First-principles data

At the DFT (PBEsol) level, CuAu-ordered Ga₂PAs (remark: without LO-TO splitting) shows a highest Γ-point phonon frequency of 344 cm-1. According to DFT (PBEsol), Bi1 Cl6 Cs1 [R-3m, #166] (remark: without LO-TO splitting) has a highest Γ-point phonon frequency of 282 cm-1. At the BEEF-vdW level, Cd2 O4 Pt1 [Cmmm, #65] (remark: without LO-TO splitting) shows a highest Γ-point phonon frequency of 516 cm-1. At the PET-OMat-S (machine-learned potential) level, Er1 Ir1 Si3 [I4mm, #107] (remark: without LO-TO splitting) shows a highest Γ-point phonon frequency of 416 cm-1. At the PET-OMat-S (machine-learned potential) level, Co2Sn3Pb [Fmm2] (remark: without LO-TO splitting) shows a highest Γ-point phonon frequency of 198 cm-1. According to DFT (PBEsol), C1 Hf2 N4 [P-3m1, #164] (remark: without LO-TO splitting) has a highest Γ-point phonon frequency of 2111 cm-1. According to vdW-DF, Li2SnBr6 [P-31m] (remark: without LO-TO splitting) has a highest Γ-point phonon frequency of 261 cm-1. According to MACE-MPA-0 (machine-learned potential), Hg1 Pb1 Te2 [P-4m2, #115] (remark: without LO-TO splitting) has a highest Γ-point phonon frequency of 98 cm-1.